Calculated properties

At the LDA level, a (001)-oriented surface of IrAsTe (space group P21/c, monoclinic) (9.3 Å thin film) (remark: doubtful: it includes the strain energy of another functional's geometry) shows a surface energy σ of 1.1 J m⁻².
According to PBEsol, a (11-20)-oriented surface of CoCuSnBi (space group P3m1, trigonal) (8.1 Å thin film) has a surface energy σ of 1.1 J m⁻².
At the PBEsol level, the (110) surface of LaYAl2 (space group P4/mmm) (10.3 Å film) shows a surface energy σ of 1.1 J m⁻².
At the HSE06 level, a (001)-oriented surface of TiGaAl (space group I41/amd, tetragonal) (18.0 Å thin film) (remark: doubtful: it includes the strain energy of another functional's geometry) shows a surface energy σ of 1.7 J m⁻².
According to HSEsol, the (10-10) surface of Co3Zn (space group R-3m) (5.1 Å film) (remark: doubtful: it includes the strain energy of another functional's geometry) has a surface energy σ of 2.1 J m⁻².
According to PET-OMat-S (machine-learned potential), a (10-11)-oriented surface of IrPt2Sn4 (space group R-3m, rhombohedral) (10.9 Å thin film) has a surface energy σ of 0.7 J m⁻².
According to vdW-DF3-opt1, a (101)-oriented surface of TiNiSi2 (space group P4/nmm, tetragonal) (9.8 Å thin film) (remark: doubtful: it includes the strain energy of another functional's geometry) has a surface energy σ of 2.2 J m⁻².
At the PBEsol level, a (010)-oriented surface of Rb3LaCl6 (space group C2/m, monoclinic) (16.0 Å thin film) shows a surface energy σ of 0.1 J m⁻².
According to r2SCAN, a (10-10)-oriented surface of Ni6Zn2Ge (space group P-62m, hexagonal) (5.9 Å thin film) has a surface energy σ of 1.9 J m⁻².
According to WC, a (11-20)-oriented surface of Ag2AuIn (space group P3m1, trigonal) (9.0 Å thin film) (remark: doubtful: it includes the strain energy of another functional's geometry) has a surface energy σ of 0.9 J m⁻².
According to SevenNet-0 (machine-learned potential), a (010)-oriented surface of Sr6N2OF3 (space group C2/m, monoclinic) (5.6 Å thin film) has a surface energy σ of 0.8 J m⁻².
At the r2SCAN level, the (110) surface of VIr3In2 (space group P4/mmm) (8.2 Å film) shows a surface energy σ of 1.7 J m⁻².
According to PBEsol, a (001)-oriented surface of ordered In0.6Ga0.4Te (space group I4/mmm, tetragonal) (15.0 Å thin film) has a surface energy σ of 0.3 J m⁻².
According to PBEsol, a (010)-oriented surface of Ba2GeO2S2 (space group P21/m, monoclinic) (15.3 Å thin film) has a surface energy σ of 0.5 J m⁻².
At the HISS level, a (001)-oriented surface of RaAg2SnSe4 (space group I222, orthorhombic) (8.5 Å thin film) (remark: doubtful: it includes the strain energy of another functional's geometry) shows a surface energy σ of 0.2 J m⁻².
According to PBEsol, a (100)-oriented surface of HfPdCu (space group I4mm, tetragonal) (8.4 Å thin film) has a surface energy σ of 2.4 J m⁻².